Simulation summary

## YIn(PO₄)₂ (space group I4̄m2, No. 119)
HSE results
theoretical least direct gap: 5.38 eV

## SrAu₃In₃(001) slab (space group Pmmn, No. 59)
r²SCAN results
surface energy: 0.78 J/m²

## Ca₂InN(001) slab (space group Cmcm, No. 63)
r²SCAN results
remark: on (001), next to Ca, In and N
barrier to splitting gaseous N2 in r2SCAN: 1.96 eV

## Y2CH2 (space group P-3m1)
r2SCAN+rVV10 results
shear modulus: 72 GPa
Young's modulus: 174 GPa

## BaSr₁₅O₁₆ (space group Im3̄m, No. 229)
r2SCAN+rVV10 results
density: 5.14 g/cm³
energy above competing phases: 8 meV/atom
cohesive energy: 5.43 eV/atom

## SrBi₂Te₄ (space group R3̄m, No. 166)
an optimally tuned hybrid (PBE-based) results
tuned share of exact exchange at short range: 28.8 %
spread of the Wannier function that it's tuned on: 4.76 Å²

## Ni2Si (space group Pnma)
r²SCAN results
net moment: 0.00 μB per atom

## DyNi₄As₂ (space group P4₂/mnm, No. 136)
r²SCAN results
shear modulus: 70 GPa
Young's modulus: 183 GPa